1. O$_{6}$UW (P1): r²SCAN+U high-frequency dielectric constant 5.94, frequency of the lowest-lying optical mode 35 cm⁻¹, top of the phonon spectrum at Γ with the LO–TO correction applied 994 cm⁻¹, max. principal BEC of W 11.34 e, refractive index for light polarised along the slowest principal axis 2.50
2. Sc2Rh6B (Fm-3m): DFT (r2SCAN) volume per atom 14.0 Å³/atom